{"compound": "amorphous SiO₂ surface carrying 4.1 × 10¹⁴ OH/cm²", "system": "gain peak (mostly the antisymmetric Si-O stretch of O bonded to two Si) in the infrared difference spectrum (after less before, reacting groups only, field normal to the surface, 20 cm-1 line width) of the step O-H* + SiMe3(NEt2) → O-SiMe2(NEt2)* + CH4, 1.5 nm² per periodic cell", "method": "r2SCAN+rVV10", "remark": "such values missed their lab check in r2SCAN+rVV10; one small patch, and a learned potential made the glass; the product may have lower forms", "wave number (harmonic) [cm-1]": 1152}